PBEsol gives Zr6Sc2Si (space group Immm) an atomic volume of 21.1 Å3/atom. r2SCAN gives the (11-20) surface plane of CaPdAgZn (space group R3m) (6.6 Å thick) a calculated band gap of 0.00 eV. r2SCAN+D3(BJ) predicts that the (101) surface plane of Ti4Nb3 (space group I4/mmm) (9.7 Å thick) has a surface energy per unit area of 2.50 J m-2. rMS-RPBEl predicts that Mg3Y3Au2Ag (space group P-62m) has an electronic DOS in a window of about ±0.4 eV centered on the Fermi energy of 0.771 states/eV per atom. rSCAN predicts that LiAgAlGaS4 (space group I-4) has an electron band mass of 0.29 mₑ. r2SCAN gives the (110) surface plane of HfPd2Cu (space group P4/mmm) (9.4 Å thick) a work function of 4.35 eV. r2SCAN gives Co substituting for Sc in Sc2C (space group P-3m1) (1 in 18) a lattice constant a of 3.298 Å, a c-axis length of 5.665 Å, an average distance from the dopant site to its 3 nearest neighbors of 2.018 Å and an atomic volume change ΔΩ/Ω_0 of -1.437 %. mBEEF gives a sheet of Ti2CF2 (space group P-3m1) (2 layers) a work function of 4.90 eV. LDA predicts that a neutral C monovacancy (V_{C}) in HgC4N2H4Br2 (space group C2/m) (supercell size: 26 atoms) (remark: doubtful: the cell's symmetry or starting geometry may have kept it from a lower structure) has a total spin moment per cell of 2 Bohr magnetons. r2SCAN predicts that rhombohedral perovskite LaCuO3 has a power reflection coefficient at 589 nm of 43.96 %, an index of refraction at 589 nm of 1.226, an extinction coefficient at 589 nm of 1.948, an index of refraction at 193 nm of 1.977 and an extinction coefficient at 193 nm of 1.053. HSE12+SOC gives SbSeCl (space group R-3m) an electron band mass of 0.27 mₑ. PBEsol predicts that Ba6PtAs2 (space group C2/m) has a lattice constant a of 20.42 Å, a b-axis length of 4.621 Å, a c-axis length of 9.426 Å, a calculated density of 4.499 g/cm³, an avg. NN distance r_NN of 3.136 Å and a β (conventional cell) of 104.1 deg.